crystal  space group  method  result
Sc₄GeTe₄  No. 12  r2SCAN+rVV10  average volume per atom 26.5 Å^3/atom
Ta2Fe6B  I4/mmm  r2SCAN meta-GGA  principal EFG component Vzz at the Ta site -0.76 ×10²¹ V/m²; quadrupole asymmetry parameter for tantalum 0.00; magnitude of the Ta quadrupole coupling constant 58.1 MHz; maximum tantalum nuclear quadrupole resonance (NQR) frequency 12.5 MHz; principal EFG component Vzz at the B site 0.15 ×10²¹ V/m²; quadrupole asymmetry parameter for boron 0.00
C₂H₆N₃O₄PS  No. 9  r2SCAN+rVV10  electron effective mass along a direction 25° from [101] 2.0 m0; electron effective mass along a direction 4° from [10−1] 7.3 m0
Rh₂Sc₃  No. 123  r2SCAN meta-GGA  electronic density of states at the Fermi level N(EF) 0.47 per eV per atom